Calculated properties

GeH(SiH3)2–SiH3 + H3O⁺(aq) (Ge–Si acid hydrolysis, SiGe cluster model), 3 more H2O in the explicit shell, etchant at 1 mol/L, alternative route, not the lowest found, dissociative (bond breaks first) by PBE0-D3(BJ)/SMD//B3LYP-D4 (remark: this method missed its lab check; rough, as a constrained structure stands in for a saddle; ωB97M-V's barriers for Ge and SiGe are far above those from measured etch rates) => ΔG‡(25 °C, largest rise from reactants or any earlier minimum) 203.8 kJ/mol
rupture of the silicon–oxygen bond of the low-k organosilicate model compound Si(CH3)2(OH)-OSiH3 by the combined action of H3PO4 and H3O⁺ in an aqueous medium, 3 extra explicit H2O, [preassociated etchant] = 1 M, direct route, no adduct by PBE0-D3(BJ)/SMD//B3LYP-D4 (remark: this method missed its lab check) => ΔG‡(25 °C, largest rise from reactants or any earlier minimum) 85.2 kJ/mol, base-10 logarithm of the per-bond Eyring rate in s⁻¹ at 25 °C and a pre-associated etchant concentration of 1 mol L⁻¹ -2.1
the aqueous oxidation of the Cd-Te bond of Cd(OH)(H2O)2-TeH (a cluster model of CdTe) by Br2, 3 further explicit waters, etchant at 1 mol/L, an alternative to the lowest path found, multistep oxidation by ωB97M-V/SMD//B3LYP-D4 (remark: this method missed its lab check; rough, as a constrained structure stands in for a saddle; the vibrations don't confirm a saddle; the metal has fewer neighbors than in many solids, so may react far more easily than its film; the metal may hold too few waters; ωB97M-V's barriers on metals are below measured ones) => ΔG‡(25 °C, largest rise from reactants or any earlier minimum) 13.7 kJ/mol
cleavage of the Si–Ge bond by HF in water for the Si(GeH3)(OH)2-GeH3 cluster model of SiGe, 1 M etchant, 4 more waters treated explicitly, associative channel by PBE0-D3(BJ)/SMD//B3LYP-D4 (remark: this method missed its lab check; ωB97M-V's barriers for Ge and SiGe are far above those from measured etch rates) => ΔG‡(25 °C, largest rise from reactants or any earlier minimum) 54.7 kJ/mol, log10 of the Eyring rate constant per bond (s⁻¹) at 25 °C and 1 M etchant 3.2
the aqueous oxidation of the Si-Si bond of SiH2(SiH3)-SiH3 (a cluster model of silicon) by H2O2, 4 further explicit waters, etchant at 1 mol/L, an alternative to the lowest path found, multistep oxidation by r2SCAN-D4/SMD//B3LYP-D4 (remark: this method missed its lab check; a structure keeps a stray imaginary mode) => ΔG‡(25 °C, largest rise from reactants or any earlier minimum) 91.1 kJ/mol
the aqueous cleavage of the Si-Si bond of SiH2(NH2)-SiH3 (a cluster model of silicon-rich nitride) by water, 3 further explicit waters, in pure water, an alternative to the lowest path found, associative path by r2SCAN-D4/SMD//B3LYP-D4 (remark: this method missed its lab check) => ΔG‡(25 °C, largest rise from reactants or any earlier minimum) 73.2 kJ/mol
Zr-N bond-breaking reaction in wet etching of an oxidized zirconium nitride surface (modeled as the cluster ZrF3-NH2) by aqueous HF2⁻, 3 additional explicit water molecules, 1 M etchant, pathway in which the metal first binds the incoming group by r2SCAN-D4/SMD//B3LYP-D4 (remark: this method missed its lab check; the metal has fewer neighbors than in many solids, so may react far more easily than its film; the metal may hold too few waters; ωB97M-V's barriers on metals are below measured ones) => ΔG‡(25 °C, largest rise from reactants or any earlier minimum) 40.4 kJ/mol, log10 of the Eyring rate constant per bond (s⁻¹) at 25 °C and 1 M etchant 5.7
Si–C bond cleavage of SiF3–CH2SiH3, a SiC/SiCO cluster model, by two HF in aqueous solution, associative reaction path, 1 M etchant as a preformed complex, 3 added explicit waters by ωB97M-V/SMD//B3LYP-D4 (remark: this method missed its lab check) => ΔG‡(25 °C, largest rise from reactants or any earlier minimum) 139.9 kJ/mol, base-10 logarithm of the per-bond Eyring rate in s⁻¹ at 25 °C and a pre-associated etchant concentration of 1 mol L⁻¹ -11.7
the aqueous cleavage of the Ge-O bond of Ge(OH)3-OGe(OH)3 (a cluster model of GeO2) by water, 4 further explicit waters, in pure water, associative path by LC-ωPBE-D3(BJ)/SMD//B3LYP-D4 (remark: this method missed its lab check) => ΔG‡(25 °C, largest rise from reactants or any earlier minimum) 57.9 kJ/mol, log10 of the per-bond transition state theory rate in s⁻¹ at 25 °C in pure H2O 2.6
Ge–H bond of the SiGe model cluster GeH(SiH3)2–H oxidized by aqueous H2O2 in the presence of HCl, 3 additional explicit water molecules, 1 M preassociated etchant, single-step oxidation by ωB97M-V/C-PCM//B3LYP-D4 (remark: this method missed its lab check; B3LYP-D4 and ωB97M-V disagree, so the saddle may be misplaced; ωB97M-V's barriers for Ge and SiGe are far above those from measured etch rates) => ΔG‡(25 °C, largest rise from reactants or any earlier minimum) 131.8 kJ/mol, base-10 logarithm of the per-bond Eyring rate in s⁻¹ at 25 °C and a pre-associated etchant concentration of 1 mol L⁻¹ -10.3
F⁻-induced V–O bond scission in the V2O5 model cluster VO(OH)2-OVO(OH)2 in water, extra explicit H2O: 3, etchant: 1 mol/L, path: alternative to lowest found, mechanism: metal binds incoming group first by LC-ωPBE-D3(BJ)/SMD//B3LYP-D4 (remark: this method missed its lab check; a structure keeps a stray imaginary mode; the metal has fewer neighbors than in many solids, so may react far more easily than its film; the metal may hold too few waters; ωB97M-V's barriers on metals are below measured ones; forms with a further bridge, which can be much lower, were left out) => ΔG‡(25 °C, largest rise from reactants or any earlier minimum) 44.8 kJ/mol
reaction of Si(NH2)F2-NHSiH3 (cluster model of silicon nitride) with HO2⁻ in water that cleaves the Si-N bond of the cluster while leaving the O-O bond of HO2⁻ intact, microsolvated by 3 extra waters, 1 mol/L etchant, associative route, not the most favorable path found by PBE0-D3(BJ)/SMD//B3LYP-D4 (remark: this method missed its lab check; ωB97M-V's Si-N barriers are far below those from measured etch rates) => ΔG‡(25 °C, largest rise from reactants or any earlier minimum) 48.2 kJ/mol
water-induced splitting of the Si–N linkage of Si(OH)3-NHSiH3 (a molecular model of silicon nitride) in aqueous media, associative mechanism in pure water, 2 extra explicit H2O, alternative to the lowest-energy path found by PBE0-D3(BJ)/SMD//B3LYP-D4 (remark: this method missed its lab check; ωB97M-V's Si-N barriers are far below those from measured etch rates) => ΔG‡(25 °C, largest rise from reactants or any earlier minimum) 96.1 kJ/mol
HF2⁻ attack on Si(SiH3)3–Br (molecular model of silicon after a halogen etch) in water with rupture of the Si–Br bond, 1 M etchant, 6 more waters treated explicitly, associative channel by LC-ωPBE-D3(BJ)/SMD//B3LYP-D4 (remark: this method missed its lab check) => ΔG‡(25 °C, largest rise from reactants or any earlier minimum) 29.0 kJ/mol, log10 of the Eyring rate constant per bond (s⁻¹) at 25 °C and 1 M etchant 7.7
breaking of the Si-O bond of SiF2-O by H3PO4 under aqueous conditions in strained SiO2 modeled as the cyclic cluster SiF2O(SiH2O), 1 M etchant, 3 more waters treated explicitly, associative channel by r2SCAN-D4/SMD//B3LYP-D4 (remark: this method missed its lab check) => ΔG‡(25 °C, largest rise from reactants or any earlier minimum) 47.7 kJ/mol, log10 of the Eyring rate constant per bond (s⁻¹) at 25 °C and 1 M etchant 4.4
aqueous etch step in which H2O cleaves the Ge-Ge bond of GeH(GeH3)2-GeH3 (cluster model of Ge) with assistance from NH3, 1 M etchant, +3 explicit H2O, direct reaction, no adduct formed by r2SCAN-D4/SMD//B3LYP-D4 (remark: this method missed its lab check; ωB97M-V's barriers for Ge and SiGe are far above those from measured etch rates) => ΔG‡(25 °C, largest rise from reactants or any earlier minimum) 128.4 kJ/mol, log10 of the Eyring rate constant per bond (s⁻¹) at 25 °C and 1 M etchant -9.7